[DFT-r2SCAN] amorphous InGaZnO₄ cooled from the melt at 270 K/ps, O atom (bonded to 1 In, 1 Ga and 2 Zn; 3.64 Å from the defect) at an O vacancy holding two H (charge +2; as one H on metal and a hydroxyl; the missing O was bonded to 1 In, 1 Ga and 2 Zn; nearest metals Ga at 1.8 Å, Zn at 2.1 Å, In at 2.3 Å, Zn at 2.5 Å and Zn at 3.3 Å) (remark: not checked against measurements; a learned potential made the glass; without the cell's charged background, about 0.2 eV higher per unit of positive charge; with the core hole its sign may differ): initial-state O 1s binding-energy shift (relative to its element's mean in the defect-free film) = -0.22 eV, initial-state O 1s binding-energy shift (relative to the same atom without the defect) = -0.25 eV